Computed values

Task: estimate the Boltzmann equation in r2SCAN+rVV10, with Ge's mass set to 28.1 result for Al₂GeTe (space group I-42d) (temperature: 300, mass of: Ge, mass: 28.1).
Answer: mean lattice thermal conductivity at 300 K by the Boltzmann equation in r2SCAN, with one element's mass changed 16.01 W/(m K), lattice thermal conductivity in its best direction at 300 K by the Boltzmann equation in r2SCAN, with one element's mass changed 16.64 W/(m K), lattice thermal conductivity in its worst direction at 300 K by the Boltzmann equation in r2SCAN, with one element's mass changed 14.74 W/(m K), ratio of the best direction's lattice thermal conductivity to the worst's at 300 K by the Boltzmann equation in r2SCAN, with one element's mass changed 1.13, mean lattice thermal conductivity with one isotope of each element at 300 K by the Boltzmann equation in r2SCAN, with one element's mass changed 16.88 W/(m K) and mean width of the phonons, as a share of their frequency, at 300 K by the Boltzmann equation in r2SCAN, with one element's mass changed 0.67 %

Task: estimate the Boltzmann equation in r2SCAN+rVV10, with Zn's mass set to 200.6 result for K4ZnAs2 (space group R-3m) (temperature: 300, mass of: Zn, mass: 200.6).
Answer: mean lattice thermal conductivity at 300 K by the Boltzmann equation in r2SCAN, with one element's mass changed 1.26 W/(m K), lattice thermal conductivity in its best direction at 300 K by the Boltzmann equation in r2SCAN, with one element's mass changed 1.32 W/(m K), lattice thermal conductivity in its worst direction at 300 K by the Boltzmann equation in r2SCAN, with one element's mass changed 1.23 W/(m K), ratio of the best direction's lattice thermal conductivity to the worst's at 300 K by the Boltzmann equation in r2SCAN, with one element's mass changed 1.07, mean lattice thermal conductivity with one isotope of each element at 300 K by the Boltzmann equation in r2SCAN, with one element's mass changed 1.27 W/(m K) and mean width of the phonons, as a share of their frequency, at 300 K by the Boltzmann equation in r2SCAN, with one element's mass changed 3.68 %

Task: estimate the Boltzmann equation in r2SCAN, with Ca's mass set to 24.3 result for Ca₂OSe (space group Pmmn) (temperature: 300, mass of: Ca, mass: 24.3).
Answer: mean lattice thermal conductivity at 300 K by the Boltzmann equation in r2SCAN, with one element's mass changed 6.82 W/(m K), lattice thermal conductivity in its best direction at 300 K by the Boltzmann equation in r2SCAN, with one element's mass changed 9.90 W/(m K), lattice thermal conductivity in its worst direction at 300 K by the Boltzmann equation in r2SCAN, with one element's mass changed 4.54 W/(m K), ratio of the best direction's lattice thermal conductivity to the worst's at 300 K by the Boltzmann equation in r2SCAN, with one element's mass changed 2.18, mean lattice thermal conductivity with one isotope of each element at 300 K by the Boltzmann equation in r2SCAN, with one element's mass changed 6.96 W/(m K) and mean width of the phonons, as a share of their frequency, at 300 K by the Boltzmann equation in r2SCAN, with one element's mass changed 1.66 %

Q: What does Boltzmann equation in r2SCAN+rVV10, with S's mass set to 48.9 give for ordered BeSe₀.₇₅S₀.₂₅ (space group P-4m2) (temperature: 300, grain: 20, mass of: S, mass: 48.9)?
A: The mean lattice thermal conductivity at 300 K by the Boltzmann equation in r2SCAN, with one element's mass changed is 73.82 W/(m K), the lattice thermal conductivity in its best direction at 300 K by the Boltzmann equation in r2SCAN, with one element's mass changed is 81.61 W/(m K), the lattice thermal conductivity in its worst direction at 300 K by the Boltzmann equation in r2SCAN, with one element's mass changed is 58.22 W/(m K), the ratio of the best direction's lattice thermal conductivity to the worst's at 300 K by the Boltzmann equation in r2SCAN, with one element's mass changed is 1.40, the mean lattice thermal conductivity with one isotope of each element at 300 K by the Boltzmann equation in r2SCAN, with one element's mass changed is 132.00 W/(m K) and the mean width of the phonons, as a share of their frequency, at 300 K by the Boltzmann equation in r2SCAN, with one element's mass changed is 0.25 %.

Q: What does Boltzmann equation in r2SCAN, with O's mass set to 49.6 give for SrAu₂O₄ (space group I4₁/a) (temperature: 300, mass of: O, mass: 49.6)?
A: The mean lattice thermal conductivity at 300 K by the Boltzmann equation in r2SCAN, with one element's mass changed is 8.37 W/(m K), the lattice thermal conductivity in its best direction at 300 K by the Boltzmann equation in r2SCAN, with one element's mass changed is 9.34 W/(m K), the lattice thermal conductivity in its worst direction at 300 K by the Boltzmann equation in r2SCAN, with one element's mass changed is 7.88 W/(m K), the ratio of the best direction's lattice thermal conductivity to the worst's at 300 K by the Boltzmann equation in r2SCAN, with one element's mass changed is 1.18, the mean lattice thermal conductivity with one isotope of each element at 300 K by the Boltzmann equation in r2SCAN, with one element's mass changed is 8.38 W/(m K) and the mean width of the phonons, as a share of their frequency, at 300 K by the Boltzmann equation in r2SCAN, with one element's mass changed is 1.01 %.

Task: estimate the Boltzmann equation in r2SCAN, with Ca's mass set to 87.6 result for Ca2Zr3O8 (space group C2/m) (temperature: 300, mass of: Ca, mass: 87.6).
Answer: mean lattice thermal conductivity at 300 K by the Boltzmann equation in r2SCAN, with one element's mass changed 5.88 W/(m K), lattice thermal conductivity in its best direction at 300 K by the Boltzmann equation in r2SCAN, with one element's mass changed 6.80 W/(m K), lattice thermal conductivity in its worst direction at 300 K by the Boltzmann equation in r2SCAN, with one element's mass changed 4.68 W/(m K), ratio of the best direction's lattice thermal conductivity to the worst's at 300 K by the Boltzmann equation in r2SCAN, with one element's mass changed 1.45, mean lattice thermal conductivity with one isotope of each element at 300 K by the Boltzmann equation in r2SCAN, with one element's mass changed 5.94 W/(m K) and mean width of the phonons, as a share of their frequency, at 300 K by the Boltzmann equation in r2SCAN, with one element's mass changed 2.14 %

Task: estimate the Boltzmann equation in r2SCAN, with Mg's mass set to 12 result for MgGeTeO6 (space group P-31c) (temperature: 300, mass of: Mg, mass: 12.0).
Answer: mean lattice thermal conductivity at 300 K by the Boltzmann equation in r2SCAN, with one element's mass changed 13.68 W/(m K), lattice thermal conductivity in its best direction at 300 K by the Boltzmann equation in r2SCAN, with one element's mass changed 16.96 W/(m K), lattice thermal conductivity in its worst direction at 300 K by the Boltzmann equation in r2SCAN, with one element's mass changed 7.11 W/(m K), ratio of the best direction's lattice thermal conductivity to the worst's at 300 K by the Boltzmann equation in r2SCAN, with one element's mass changed 2.39, mean lattice thermal conductivity with one isotope of each element at 300 K by the Boltzmann equation in r2SCAN, with one element's mass changed 14.23 W/(m K) and mean width of the phonons, as a share of their frequency, at 300 K by the Boltzmann equation in r2SCAN, with one element's mass changed 1.21 %

Q: What does Boltzmann equation in r2SCAN, with S's mass set to 8 give for Ba₂S₃ (space group I4₁md) (temperature: 300, grain: 20, mass of: S, mass: 8.0)?
A: The mean lattice thermal conductivity at 300 K by the Boltzmann equation in r2SCAN, with one element's mass changed is 1.04 W/(m K), the lattice thermal conductivity in its best direction at 300 K by the Boltzmann equation in r2SCAN, with one element's mass changed is 1.22 W/(m K), the lattice thermal conductivity in its worst direction at 300 K by the Boltzmann equation in r2SCAN, with one element's mass changed is 0.68 W/(m K), the ratio of the best direction's lattice thermal conductivity to the worst's at 300 K by the Boltzmann equation in r2SCAN, with one element's mass changed is 1.78, the mean lattice thermal conductivity with one isotope of each element at 300 K by the Boltzmann equation in r2SCAN, with one element's mass changed is 1.04 W/(m K) and the mean width of the phonons, as a share of their frequency, at 300 K by the Boltzmann equation in r2SCAN, with one element's mass changed is 7.11 %.

Q: What does Boltzmann equation in r2SCAN+rVV10, with Se's mass set to 32.1 give for Sn(SeO₄)₂ (tin(IV) selenate) (space group C2/c) (temperature: 300, mass of: Se, mass: 32.1)?
A: The mean lattice thermal conductivity at 300 K by the Boltzmann equation in r2SCAN, with one element's mass changed is 1.94 W/(m K), the lattice thermal conductivity in its best direction at 300 K by the Boltzmann equation in r2SCAN, with one element's mass changed is 3.66 W/(m K), the lattice thermal conductivity in its worst direction at 300 K by the Boltzmann equation in r2SCAN, with one element's mass changed is 0.88 W/(m K), the ratio of the best direction's lattice thermal conductivity to the worst's at 300 K by the Boltzmann equation in r2SCAN, with one element's mass changed is 4.15, the mean lattice thermal conductivity with one isotope of each element at 300 K by the Boltzmann equation in r2SCAN, with one element's mass changed is 1.95 W/(m K) and the mean width of the phonons, as a share of their frequency, at 300 K by the Boltzmann equation in r2SCAN, with one element's mass changed is 2.57 %.

Task: estimate the Boltzmann equation in r2SCAN+rVV10, with Al's mass set to 69.7 result for ordered Ga₀.₅Al₀.₅Sb (space group P-4m2) (temperature: 300, mass of: Al, mass: 69.7).
Answer: mean lattice thermal conductivity at 300 K by the Boltzmann equation in r2SCAN, with one element's mass changed 37.30 W/(m K), lattice thermal conductivity in its best direction at 300 K by the Boltzmann equation in r2SCAN, with one element's mass changed 37.52 W/(m K), lattice thermal conductivity in its worst direction at 300 K by the Boltzmann equation in r2SCAN, with one element's mass changed 36.86 W/(m K), ratio of the best direction's lattice thermal conductivity to the worst's at 300 K by the Boltzmann equation in r2SCAN, with one element's mass changed 1.02, mean lattice thermal conductivity with one isotope of each element at 300 K by the Boltzmann equation in r2SCAN, with one element's mass changed 37.99 W/(m K) and mean width of the phonons, as a share of their frequency, at 300 K by the Boltzmann equation in r2SCAN, with one element's mass changed 0.50 %

Task: estimate the Boltzmann equation in r2SCAN+rVV10, with Hg's mass set to 65.4 result for ordered Hg₀.₂₅Zn₀.₇₅Te (space group I-42m) (temperature: 300, mass of: Hg, mass: 65.4).
Answer: mean lattice thermal conductivity at 300 K by the Boltzmann equation in r2SCAN, with one element's mass changed 5.79 W/(m K), lattice thermal conductivity in its best direction at 300 K by the Boltzmann equation in r2SCAN, with one element's mass changed 6.05 W/(m K), lattice thermal conductivity in its worst direction at 300 K by the Boltzmann equation in r2SCAN, with one element's mass changed 5.28 W/(m K), ratio of the best direction's lattice thermal conductivity to the worst's at 300 K by the Boltzmann equation in r2SCAN, with one element's mass changed 1.15, mean lattice thermal conductivity with one isotope of each element at 300 K by the Boltzmann equation in r2SCAN, with one element's mass changed 5.88 W/(m K) and mean width of the phonons, as a share of their frequency, at 300 K by the Boltzmann equation in r2SCAN, with one element's mass changed 1.56 %

Q: What does Boltzmann equation in r2SCAN, with Ge's mass set to 160 give for monoclinic copper germanium sulfide (space group Cc) (temperature: 300, mass of: Ge, mass: 160.0)?
A: The mean lattice thermal conductivity at 300 K by the Boltzmann equation in r2SCAN, with one element's mass changed is 7.32 W/(m K), the lattice thermal conductivity in its best direction at 300 K by the Boltzmann equation in r2SCAN, with one element's mass changed is 7.94 W/(m K), the lattice thermal conductivity in its worst direction at 300 K by the Boltzmann equation in r2SCAN, with one element's mass changed is 6.84 W/(m K), the ratio of the best direction's lattice thermal conductivity to the worst's at 300 K by the Boltzmann equation in r2SCAN, with one element's mass changed is 1.16, the mean lattice thermal conductivity with one isotope of each element at 300 K by the Boltzmann equation in r2SCAN, with one element's mass changed is 7.44 W/(m K) and the mean width of the phonons, as a share of their frequency, at 300 K by the Boltzmann equation in r2SCAN, with one element's mass changed is 1.88 %.

Q: What does Boltzmann equation in r2SCAN+rVV10, with Cu's mass set to 160 give for CuAlSnS₄ (space group Imma) (temperature: 300, mass of: Cu, mass: 160.0)?
A: The mean lattice thermal conductivity at 300 K by the Boltzmann equation in r2SCAN, with one element's mass changed is 4.72 W/(m K), the lattice thermal conductivity in its best direction at 300 K by the Boltzmann equation in r2SCAN, with one element's mass changed is 4.94 W/(m K), the lattice thermal conductivity in its worst direction at 300 K by the Boltzmann equation in r2SCAN, with one element's mass changed is 4.56 W/(m K), the ratio of the best direction's lattice thermal conductivity to the worst's at 300 K by the Boltzmann equation in r2SCAN, with one element's mass changed is 1.08, the mean lattice thermal conductivity with one isotope of each element at 300 K by the Boltzmann equation in r2SCAN, with one element's mass changed is 4.78 W/(m K) and the mean width of the phonons, as a share of their frequency, at 300 K by the Boltzmann equation in r2SCAN, with one element's mass changed is 1.95 %.

Task: estimate the Boltzmann equation in r2SCAN, with Sb's mass set to 209 result for ZrSbO₄ (space group P-1) (temperature: 300, mass of: Sb, mass: 209.0).
Answer: mean lattice thermal conductivity at 300 K by the Boltzmann equation in r2SCAN, with one element's mass changed 1.82 W/(m K), lattice thermal conductivity in its best direction at 300 K by the Boltzmann equation in r2SCAN, with one element's mass changed 2.07 W/(m K), lattice thermal conductivity in its worst direction at 300 K by the Boltzmann equation in r2SCAN, with one element's mass changed 1.57 W/(m K), ratio of the best direction's lattice thermal conductivity to the worst's at 300 K by the Boltzmann equation in r2SCAN, with one element's mass changed 1.32, mean lattice thermal conductivity with one isotope of each element at 300 K by the Boltzmann equation in r2SCAN, with one element's mass changed 1.82 W/(m K) and mean width of the phonons, as a share of their frequency, at 300 K by the Boltzmann equation in r2SCAN, with one element's mass changed 3.95 %

Task: estimate the Boltzmann equation in r2SCAN, with S's mass set to 79 result for Zn₃Se₂S (space group Cc) (temperature: 300, grain: 20, mass of: S, mass: 79.0).
Answer: mean lattice thermal conductivity at 300 K by the Boltzmann equation in r2SCAN, with one element's mass changed 16.89 W/(m K), lattice thermal conductivity in its best direction at 300 K by the Boltzmann equation in r2SCAN, with one element's mass changed 17.79 W/(m K), lattice thermal conductivity in its worst direction at 300 K by the Boltzmann equation in r2SCAN, with one element's mass changed 16.33 W/(m K), ratio of the best direction's lattice thermal conductivity to the worst's at 300 K by the Boltzmann equation in r2SCAN, with one element's mass changed 1.09, mean lattice thermal conductivity with one isotope of each element at 300 K by the Boltzmann equation in r2SCAN, with one element's mass changed 17.68 W/(m K) and mean width of the phonons, as a share of their frequency, at 300 K by the Boltzmann equation in r2SCAN, with one element's mass changed 0.90 %

Task: estimate the Boltzmann equation in r2SCAN, with S's mass set to 79 result for Zn5Se4S (space group I-4) (temperature: 300, grain: 20, mass of: S, mass: 79.0).
Answer: mean lattice thermal conductivity at 300 K by the Boltzmann equation in r2SCAN, with one element's mass changed 18.71 W/(m K), lattice thermal conductivity in its best direction at 300 K by the Boltzmann equation in r2SCAN, with one element's mass changed 19.15 W/(m K), lattice thermal conductivity in its worst direction at 300 K by the Boltzmann equation in r2SCAN, with one element's mass changed 17.81 W/(m K), ratio of the best direction's lattice thermal conductivity to the worst's at 300 K by the Boltzmann equation in r2SCAN, with one element's mass changed 1.08, mean lattice thermal conductivity with one isotope of each element at 300 K by the Boltzmann equation in r2SCAN, with one element's mass changed 19.57 W/(m K) and mean width of the phonons, as a share of their frequency, at 300 K by the Boltzmann equation in r2SCAN, with one element's mass changed 0.88 %